First-principles data

r2SCAN meta-GGA run on Nb2CN(100) surface (space group No. 44), 8.9 Å thick layer finished: density of states within about 0.2 eV of the Fermi level = 0.560 states/eV per atom
HSE06@PBE run on SiSe2 (space group No. 15) finished: computed widest gap near the Fermi level = 2.380 eV, computed gap between filled and empty levels = 2.380 eV; vs expt.: SiSe2 (phase not stated): band gap = 2.4 eV
DFT (PBEsol) run on CdHg4S5(100) surface (space group No. 44), 4.2 Å thick layer finished: surface energy = 0.22 J/m²
DFT-LDA run on InGaSe2 (space group No. 164), nanosheet, number of layers: 1 (remark: doubtful) finished: ionization energy = 5.84 eV
DFT (PBEsol) run on TaNb5N6 (space group No. 25), O on the N site (O_{N}) (site 4 of 4), substituted fraction x = 1/12 finished: lattice constant a = 2.930 Å, lattice constant b = 8.578 Å, lattice constant c = 5.071 Å, mean distance from the doped site to its 6 nearest neighbours = 2.233 Å, change in volume per atom = 0.127 %
r²SCAN+D3(BJ) run on NbW2ReS8 (space group Pmm2) finished: lattice constant a = 3.235 Å, lattice constant b = 12.00 Å, lattice constant c = 5.549 Å
DFT (PBEsol) run on bcc Fe (space group Im-3m), (111) surface, 5.6 Å film finished: largest spin moment on one atom = 2.824 μB
PW91 run on ScPb2NbO6 (space group No. 38), N on the O site (N_{O}) (next to 1 Nb, 1 Pb and 1 Sc), 16.7% N doping (remark: doubtful: the moment doesn't fit the electron count, so bands are partly filled on this k-mesh) finished: net spin moment of the cell = 0.822 μB, largest spin moment on one atom = 0.615 μB
DFT (PBEsol) run on Ge5SiN8 (space group No. 166) finished: lattice constant a = 5.764 Å, lattice constant c = 14.10 Å
PBE+D3(BJ) run on NbSnS4 (space group No. 10), neutral vacant Sn site (Va_{Sn}), relative to the pure elements, supercell of 24 atoms finished: formation energy = 2.19 eV
DFT (PBEsol) run on Y3ThN4 (space group Pm-3m) finished: longitudinal speed of sound in a polycrystal = 6.555 km/s, transverse speed of sound in a polycrystal = 3.839 km/s, elastic Debye temperature = 513.2 K
revPBE run on NiCuSi (space group No. 216) finished: density of states within about 0.2 eV of the Fermi level = 0.519 states/eV per atom, mean Fermi velocity = 7.717 10⁵ m/s, shear modulus (Hill average) = 10.50 GPa, Young's modulus (Hill average) = 30.67 GPa, elastic constant C11 = 153.8 GPa, elastic constant C12 = 116.5 GPa
MACE-MPA-0 (machine-learned potential) run on Sr2HfRuO6 (space group No. 87), neutral vacant O site (Va_{O}) (6-fold site), relative to the pure elements, supercell of 30 atoms finished: formation energy = 4.61 eV
rev-vdW-DF2 run on B2O3 (space group No. 167), nanosheet, 3-layer finished: electron effective mass = 0.58 electron masses
DFT (PBEsol) run on Hf2ZrS4Te2, neutral Te on the Hf site (Te_{Hf}) in a sheet, relative to the pure elements, supercell of 36 atoms finished: formation energy = 4.33 eV
DFT (PBEsol) run on SnSi7(010) surface (space group No. 35), 9.5 Å slab, dangling bonds saturated with H finished: surface energy relative to the bulk and H2 molecules = 0.376 J/m²
r2SCAN meta-GGA run on Ti2GaAl (space group No. 65), neutral Ga on the Al site (Ga_{Al}), relative to the pure elements, supercell of 32 atoms (remark: doubtful: it includes the strain energy of another functional's geometry) finished: formation energy = -0.16 eV
r²SCAN+D4 run on In2NP, (100) film, about 8 Å thick (on the ordered crystal's own axes) finished: electron affinity = 4.34 eV
DFT-LDA run on YCu, (110) surface slab, ≈7 Å thick, Y → Zr substitution at the outermost Y sites finished: computed band gap = 0.00 eV
rigid-ion Morse (force field) run on Sc2TiSiO7 (space group No. 8) finished: volume = 12.5 Å³ per atom
PET-OMat-S (machine-learned potential) run on Ni2GeSi(010) surface (space group No. 31), 10.5 Å thick layer finished: surface energy = 1.54 J/m²
PET-MAD-S 1.6 (machine-learned potential) run on InB2AlP4 (space group No. 38) finished: bulk modulus = 104 GPa
r²SCAN+D3(BJ)-ATM run on SnTi2O6 (space group No. 5), neutral interstitial H (H_{i}), cell size N_atoms = 36 finished: net spin moment of the cell = 1 μB, largest spin moment on one atom = 0.130 μB
DFT-LDA run on Y2LaScSi4O14 (space group No. 5) finished: energy of mixing from YScSi2O7 and YLaSi2O7 in the C2 structure = 21.23 meV/atom